We ran DFT (PBE) on SiGeC6 [P-4m2] (superlattice with 1/1 periodicity) and found that its electron effective mass m* is 0.50 m0.
When ReScCa2O6 [Fm-3m] is calculated with SevenNet-l3i5 (machine-learned potential), the average volume per atom is 13 Å³ per atom.